Q: What does HSE06 ΔSCF on r2SCAN+rVV10 geometries give for a B atom (in BCl2; bonded to 2 Cl, and to O of the surface) of reacted BCl3 (split into BCl2HO (with OH from the slab, with no bond to the surface) and Cl (on Ge)) on Ge(100)-(2×1), with one OH and one H on each dimer, and every OH on the same side of the row (coverage 0.78 per nm²) (remark: its lab check passed, but had no case like this; other products may be lower; less sure, as electrons probably drifted into a level that the hole pulls down)?
A: The B 1s binding energy (referenced to the vacuum level of the adsorbate-free surface, calibrated to one measured line) is 197.45 eV.

Task: estimate the r2SCAN ΔSCF on r2SCAN+rVV10 geometries result for a B atom (bonded to 3 C, and to 3 Ru of the surface) of intact adsorbed BMe3 on pristine Ru(0001) (coverage 0.99 × 10¹⁴ cm⁻²) (remark: its lab check passed, but had no case like this).
Answer: BE(B 1s) relative to the Fermi edge with single-line experimental calibration 188.68 eV